With r2SCAN+rVV10, we obtain for amorphous Hf54Nb24Zr22 oxide (remark: a learned potential made the glass) a minimum thermal conductivity κ<sub>min</sub> at 300 K from the Cahill model of 0.92 W/mK, a high-temperature minimum thermal conductivity (Cahill model) of 1.0 W/mK, a longitudinal sound speed c<sub>L</sub> of 4.88 km/s and a shear wave velocity of 2.53 km/s.
With r2SCAN+rVV10, we obtain for amorphous Bi43Pb37Ba20 oxide (remark: a learned potential made the glass) a minimum thermal conductivity κ<sub>min</sub> at 300 K from the Cahill model of 0.34 W/mK, a high-temperature minimum thermal conductivity (Cahill model) of 0.34 W/mK, a longitudinal sound speed c<sub>L</sub> of 2.27 km/s and a shear wave velocity of 1.25 km/s.
With r2SCAN+rVV10, we obtain for amorphous Si–C–H (24 at.% Si, 70 at.% C and 6 at.% H, 2.014 g/cc) (remark: a learned potential made the glass) a minimum thermal conductivity κ<sub>min</sub> at 300 K from the Cahill model of 1.5 W/mK, a high-temperature minimum thermal conductivity (Cahill model) of 2.1 W/mK, a longitudinal sound speed c<sub>L</sub> of 9.41 km/s and a shear wave velocity of 5.53 km/s.
With r2SCAN+rVV10, we obtain for amorphous Ba<sub>0.36</sub>Al<sub>0.35</sub>Hf<sub>0.29</sub>O<sub>1.465</sub> (remark: a learned potential made the glass) a minimum thermal conductivity κ<sub>min</sub> at 300 K from the Cahill model of 0.71 W/mK, a high-temperature minimum thermal conductivity (Cahill model) of 0.76 W/mK, a longitudinal sound speed c<sub>L</sub> of 4.18 km/s and a shear wave velocity of 2.20 km/s.
Calculations on amorphous Si<sub>0.6</sub>La<sub>0.24</sub>B<sub>0.16</sub>O<sub>1.8</sub> with r2SCAN+rVV10 (remark: a learned potential made the glass) yield a minimum thermal conductivity κ<sub>min</sub> at 300 K from the Cahill model of 0.88 W/mK, a high-temperature minimum thermal conductivity (Cahill model) of 0.97 W/mK, a longitudinal sound speed c<sub>L</sub> of 4.83 km/s and a shear wave velocity of 2.67 km/s.
With r2SCAN+rVV10, we obtain for amorphous Al86Hf14 oxide (remark: a learned potential made the glass) a minimum thermal conductivity κ<sub>min</sub> at 300 K from the Cahill model of 1.3 W/mK, a high-temperature minimum thermal conductivity (Cahill model) of 1.7 W/mK, a longitudinal sound speed c<sub>L</sub> of 7.02 km/s and a shear wave velocity of 3.83 km/s.
Calculations on amorphous Zn<sub>0.67</sub>Ge<sub>0.28</sub>Al<sub>0.05</sub>O<sub>1.305</sub> with r2SCAN+rVV10 (remark: a learned potential made the glass) yield a minimum thermal conductivity κ<sub>min</sub> at 300 K from the Cahill model of 0.96 W/mK, a high-temperature minimum thermal conductivity (Cahill model) of 1.1 W/mK, a longitudinal sound speed c<sub>L</sub> of 5.17 km/s and a shear wave velocity of 2.63 km/s.
Calculations on amorphous Ge<sub>14</sub>Se<sub>63</sub>Si<sub>23</sub> with r2SCAN+rVV10 (remark: a learned potential made the glass; its conductivities tend to be high) yield a minimum thermal conductivity κ<sub>min</sub> at 300 K from the Cahill model of 0.26 W/mK, a high-temperature minimum thermal conductivity (Cahill model) of 0.26 W/mK, a longitudinal sound speed c<sub>L</sub> of 2.26 km/s and a shear wave velocity of 1.21 km/s.
Calculations on amorphous Si<sub>0.5</sub>C<sub>0.36</sub>N<sub>0.14</sub> (2.302 g/cc) with r2SCAN+rVV10 (remark: a learned potential made the glass) yield a minimum thermal conductivity κ<sub>min</sub> at 300 K from the Cahill model of 1.4 W/mK, a high-temperature minimum thermal conductivity (Cahill model) of 1.9 W/mK, a longitudinal sound speed c<sub>L</sub> of 8.82 km/s and a shear wave velocity of 5.70 km/s.
With r2SCAN+rVV10, we obtain for amorphous Si<sub>0.51</sub>B<sub>0.27</sub>Na<sub>0.22</sub>O<sub>1.535</sub> (remark: a learned potential made the glass) a minimum thermal conductivity κ<sub>min</sub> at 300 K from the Cahill model of 0.98 W/mK, a high-temperature minimum thermal conductivity (Cahill model) of 1.1 W/mK, a longitudinal sound speed c<sub>L</sub> of 5.22 km/s and a shear wave velocity of 3.07 km/s.
Calculations on amorphous Ge13Se62Te25 with r2SCAN+rVV10 (remark: a learned potential made the glass; its conductivities tend to be high) yield a minimum thermal conductivity κ<sub>min</sub> at 300 K from the Cahill model of 0.24 W/mK, a high-temperature minimum thermal conductivity (Cahill model) of 0.24 W/mK, a longitudinal sound speed c<sub>L</sub> of 2.10 km/s and a shear wave velocity of 1.15 km/s.
Calculations on amorphous Al77Y23 oxide with r2SCAN+rVV10 (remark: a learned potential made the glass) yield a minimum thermal conductivity κ<sub>min</sub> at 300 K from the Cahill model of 1.2 W/mK, a high-temperature minimum thermal conductivity (Cahill model) of 1.5 W/mK, a longitudinal sound speed c<sub>L</sub> of 6.76 km/s and a shear wave velocity of 3.74 km/s.